When orthorhombic perovskite SrZrO$_{3}$ in Pnma (-1% uniaxial strain along [010]) is calculated with LDA (remark: doubtful), the hole effective mass (harmonic mean over directions) is 3.464 m_0.
We ran PBEsol on BiSi2NbO8 in I-4m2 (+2.25% uniaxial strain along [001], other dimensions held) and found that its hole effective mass (harmonic mean over directions) is 0.528 m_0, its E$_{strained}$ − E$_{unstrained}$ is 7.695 meV/atom and its tension-positive uniaxial stress is 9.102 GPa.